DFT results

[DFT (PBEsol)] a single Ru adatom at an A step (with a square microfacet), with Ti in every third site of its edge, of Ru(0001) (remark: the same calculation in r2SCAN+rVV10 missed its lab check on metal adatoms; the adatom is metastable, as it's lower once it enters or rearranges the surface; the added element's arrangement is assumed): adsorption energy at the step foot, relative to the free atom (negative = bound) = -7.458 eV
[DFT (PBEsol)] Mo adatom at a close-packed Cu(100) step (remark: the same calculation in r2SCAN+rVV10 missed its lab check on metal adatoms; the adatom is metastable, as it's lower once it enters or rearranges the surface): adsorption energy at the step foot, relative to the free atom (negative = bound) = -3.888 eV
[r2SCAN+rVV10] Co/Co(0001), single adatom at a B-type step (remark: this method missed its lab check on metal adatoms): adsorption energy at the step foot, relative to the free atom (negative = bound) = -4.590 eV
[RPBE] isolated Ir adatom at an Ta-alloyed A-type step edge on Ir(111) (Ta in alternate edge sites) (remark: the same calculation in r2SCAN+rVV10 missed its lab check on metal adatoms; the added element's arrangement is assumed): adsorption energy at the step foot, relative to the free atom (negative = bound) = -6.481 eV
[RPBE] single Ru atom adsorbed at the B step edge (triangular microfacet) of Pt(111) (remark: the same calculation in r2SCAN+rVV10 missed its lab check on metal adatoms; the program warned about an electronic state): adsorption energy at the step foot, relative to the free atom (negative = bound) = -4.621 eV
[DFT (PBEsol)] a single Rh adatom at an A step (with a square microfacet), with Bi in every second site of its edge, of Rh(111) (remark: the same calculation in r2SCAN+rVV10 missed its lab check on metal adatoms; the adatom is metastable, as it's lower once it enters or rearranges the surface; the added element's arrangement is assumed): adsorption energy at the step foot, relative to the free atom (negative = bound) = -5.913 eV
[r2SCAN+rVV10] a single Co adatom at an A step (with a square microfacet) of Ni(111) (remark: this method missed its lab check on metal adatoms): adsorption energy at the step foot, relative to the free atom (negative = bound) = -4.550 eV
[RPBE] a single Mo adatom at a close-packed step, with Si in every second site of its edge, of Mo(110) (remark: the same calculation in r2SCAN+rVV10 missed its lab check on metal adatoms; the adatom is metastable, as it's lower once it enters or rearranges the surface; the added element's arrangement is assumed): adsorption energy at the step foot, relative to the free atom (negative = bound) = -4.959 eV